Computed values

With r²SCAN+rVV10, we obtain for the reaction Zn* + 2 F* + 2 HCOOH(g) → Zn vacancy + Zn(HCOO)2(g) + 2 HF(g) at a top Zn atom (originally bonded to 5 F) on ZnF₂(110) surface (1.65 nm² cell) (remark: this method missed its lab check on which materials etch) a ΔE_overall per atom removed of 3.51 eV. With HSE06-D3(BJ)//r²SCAN+rVV10, we obtain for the etch reaction MgF2(s) + Hacac(g) → MgF(acac)(g) + HF(g) of bulk solid phase of MgF₂ [P42/mnm] (remark: only r2SCAN+rVV10 has a lab check's verdict) a ΔE_overall per atom removed of 3.33 eV. With RPBE//r²SCAN+rVV10, we obtain for the reaction Ga* + 3 F* + Hacac(g) → Ga vacancy + GaF2(acac)(g) + HF(g) at a top Ga atom (originally bonded to 3 F and 2 O) on fluorinated β-Ga₂O₃(010) with 11.6×10¹⁴ F/cm² (1.37 nm² cell) (remark: r2SCAN+rVV10 missed its lab check on which materials etch; the surface is metastable, as it has a lower form) a ΔE_overall per atom removed of 1.48 eV. Calculations on the reaction Ga* + 3 F* + 2 SiCl4(g) → Ga vacancy + GaFCl2(g) + 2 SiFCl3(g) at a top Ga atom (originally bonded to 5 F) on (01-12) GaF₃ at the fivefold site (2.01 nm² cell) with r²SCAN+rVV10 (remark: this method missed its lab check on which materials etch) yield a ΔE_overall per atom removed of 2.87 eV. With r²SCAN+rVV10, we obtain for the etch reaction MgO(s) + 2 CH3OH(g) → Mg(OCH3)2(g) + H2O(g) of bulk solid phase of MgO [Fm-3m] a ΔE_overall per atom removed of 3.28 eV. Calculations on the etch reaction SnF4(s) + 4 Hacac(g) → Sn(acac)4(g) + 4 HF(g) of bulk solid phase of SnF₄ [I4/mmm] with r²SCAN+rVV10 yield a ΔE_overall per atom removed of 2.36 eV. Calculations on the reaction Zr* + 4 F* + HCl(g) → Zr vacancy + ZrF3Cl(g) + HF(g) at a top Zr atom (originally bonded to 6 F) on β-ZrF₄ (100) surface (1.54 nm² cell) with r²SCAN+rVV10 (remark: this method missed its lab check on which materials etch) yield a ΔE_overall per atom removed of 3.64 eV. With ωB97M-V//r²SCAN+rVV10, we obtain for the reaction Al* + 3 F* + 2 C2H6(g) → Al vacancy + AlF(C2H5)2(g) + 2 HF(g) at a top Al atom (originally bonded to 3 O and 3 F) on fluorinated α-Al2O3(0001), with 15.3 F per nm² (1.37 nm² cell) (remark: r2SCAN+rVV10 missed its lab check on which materials etch) a ΔE_overall per atom removed of 8.55 eV. With RPBE//r²SCAN+rVV10, we obtain for the reaction Zn* + 2 Cl* + Hacac(g) → Zn vacancy + ZnCl(acac)(g) + HCl(g) at a top Zn atom (originally bonded to 4 Cl) on (100) crystal face of the δ form of ZnCl₂ (1.82 nm² cell) (remark: r2SCAN+rVV10 missed its lab check on which materials etch) a ΔE_overall per atom removed of 1.48 eV. Calculations on the etch reaction CoCl2(s) + H2(g) → CoHCl(g) + HCl(g) of bulk solid phase of CoCl₂ [R-3m] with r²SCAN+rVV10 (remark: a structure isn't fully relaxed) yield a ΔE_overall per atom removed of 4.02 eV. With r²SCAN+rVV10, we obtain for the etch reaction LiF(s) + CH4(g) → Li(CH3)(g) + HF(g) of bulk LiF [Fm-3m] a ΔE_overall per atom removed of 5.67 eV. Calculations on the reaction Hf* + 4 F* + 4 SiCl4(g) → HfCl4(g) + 4 SiFCl3(g) at the added Hf atom (originally bonded to 6 F) on HfF₄(100) carrying one additional HfF₄ formula unit (1.52 nm² cell) with ωB97M-V//r²SCAN+rVV10 (remark: r2SCAN+rVV10 missed its lab check on which materials etch) yield a ΔE_overall per atom removed of 0.83 eV. With HSE06-D3(BJ)//r²SCAN+rVV10, we obtain for the reaction Y* + 3 F* + Al(CH3)3(g) → Y vacancy + YF2(CH3)(g) + AlF(CH3)2(g) at a top Y atom (originally bonded to 8 F) on YF₃(010) surface (1.66 nm² cell) (remark: r2SCAN+rVV10 missed its lab check on which materials etch) a ΔE_overall per atom removed of 6.55 eV. Calculations on the etch reaction 1/2 In2O3(s) + 3 CH3OH(g) → In(OCH3)3(g) + 1.5 H2O(g) of bulk solid phase of In₂O₃ [Ia-3] with rev-vdW-DF2//r²SCAN+rVV10 (remark: only r2SCAN+rVV10 has a lab check's verdict) yield a ΔE_overall per atom removed of 2.35 eV. With RPBE//r²SCAN+rVV10, we obtain for the reaction Cu* + 2 Cl* + 2 THF(g) → Cu vacancy + CuCl2(THF)2(g) at a top Cu atom (originally bonded to 4 Cl) on CuCl₂(001) surface (1.67 nm² cell) (remark: not checked against measurements; a lower magnetic state may exist; its electronic state is in doubt) a ΔE_overall per atom removed of 0.91 eV. Calculations on the reaction Hf* + 4 F* + 3 SiBr4(g) → Hf vacancy + HfFBr3(g) + 3 SiFBr3(g) at a top Hf atom (originally bonded to 6 F) on non-crystalline HfOF₂ (1.39 nm² cell) with HSE06-D3(BJ)//r²SCAN+rVV10 (remark: r2SCAN+rVV10 missed its lab check on which materials etch; one site of one small amorphous model) yield a ΔE_overall per atom removed of 1.65 eV.